Computed values

r2SCAN+rVV10 gives lutetium oxide fluoride [#62] a magnetization M of 0.00 μ_B/atom.
GGA-PBEsol gives Zr2Ir6B [#225] a magnetization M of 0.00 μ_B/atom.
r²SCAN predicts that CaBe2TeO6 [R-3] has a magnetization M of 0.00 μ_B/atom.
r2SCAN+rVV10 gives AlSeCl7 [#1] a magnetization M of 0.00 μ_B/atom.
HSE gives RaAcCuSe3 [Cmcm] a magnetization M of 0.00 μ_B/atom.
GGA-PBE predicts that YPd2 [Imma] has a magnetization M of 0.00 μ_B/atom.
r2SCAN+U predicts that Fr3CrF5 [#127] (remark: the magnetic order is undecided) has a magnetization M of 0.44 μ_B/atom.
r²SCAN predicts that Li2PtBi [#216] has a magnetization M of 0.00 μ_B/atom.
HSE predicts that Cs2Na2HfTe4 [C222] has a magnetization M of 0.00 μ_B/atom.
r2SCAN+rVV10 gives barium titanium borate [#176] a magnetization M of 0.00 μ_B/atom.
r²SCAN gives ScZrGe [I4/mmm] a magnetization M of 0.00 μ_B/atom.
r2SCANh predicts that CsAuHg [P4/nmm] has a magnetization M of 0.00 μ_B/atom.
r2SCAN+rVV10 gives Ba2Mn4As2Te3 [#139] a magnetization M of 0.00 μ_B/atom.
HSEsol gives Na3As [P63/mmc] a magnetization M of 0.00 μ_B/atom.
r2SCAN+rVV10 predicts that pyrite-type PbO2 [Pa-3] has a magnetization M of 0.00 μ_B/atom.
GGA-PBE gives Cs2AuSn2 [I-4] a magnetization M of 0.00 μ_B/atom.
r2SCAN+U predicts that Rb2CoCl6 [#225] (remark: the magnetic order is undecided) has a magnetization M of 0.11 μ_B/atom.
r²SCAN predicts that LaOs2Al2B [#123] has a magnetization M of 0.00 μ_B/atom.
r²SCAN gives TaWB4 [P63mc] a magnetization M of 0.00 μ_B/atom.
r²SCAN predicts that Be6B2O9 [#5] has a magnetization M of 0.00 μ_B/atom.
GGA-PBE predicts that Sm2SF4 [#166] (remark: 4f moments left out) has a magnetization M of 0.00 μ_B/atom.
r2SCAN+rVV10 predicts that sodium tetrachlorozincate [#82] has a magnetization M of 0.00 μ_B/atom.
r2SCAN+rVV10 gives caesium tetrafluoroaluminate [#189] a magnetization M of 0.00 μ_B/atom.
r2SCANh gives CsFeO2 [#46] a magnetization M of 0.00 μ_B/atom.
r²SCAN gives RbAu(CN)2 [R-3m] a magnetization M of 0.00 μ_B/atom.
r2SCAN+U gives Ca3Fe2O5 [P1] a magnetization M of 0.40 μ_B/atom.
r2SCAN+rVV10 gives AgScSe2 [C2] a magnetization M of 0.00 μ_B/atom.
r²SCAN gives Y2PdGe6 [Amm2] a magnetization M of 0.00 μ_B/atom.
r2SCAN+rVV10 predicts that 1T-Gd2CCl2 (remark: the magnetic order is undecided) has a magnetization M of 0.00 μ_B/atom.
r2SCAN+rVV10 predicts that Rb2Ga2SeS3 [#8] has a magnetization M of 0.00 μ_B/atom.
GGA-PBE predicts that UPtGe [#62] has a magnetization M of 0.00 μ_B/atom.
GGA-PBE predicts that TbRh2Zn [#225] (remark: 4f moments left out) has a magnetization M of 0.00 μ_B/atom.